First-principles data

Crystal & Case & Method & Remark & Result \\
\hline
C on Si's site near the interface of nitrided SiO2 on the polar faces of 4H-SiC & 3.9 Å into the 4H-SiC from interface 2, the C face, (000-1), of 4H-SiC against nitrided SiO2, at a site bonded to 4 C, Fermi level at the VBM of 4H-SiC, against graphite and Si & r²SCAN & one site in one model; not checked against measurements & ΔH$_f$ (q = +1) 4.49 eV; ΔH$_f$ (q = 0) 4.05 eV; ΔH$_f$ (q = -1) 7.15 eV; ΔH$_f$ (q = -2) 9.79 eV \\
Rh(CH3C(O)CHC(CH2)O)(acac)2 adsorbed on Rh(100) & acac: acetylacetonate & r²SCAN+rVV10//rev-vdW-DF2 & the same calculation in rev-vdW-DF2 missed its lab check & formation energy relative to Rh(s), CH$_4$(g), H$_2$O(g) and H$_2$(g) 13.25 eV \\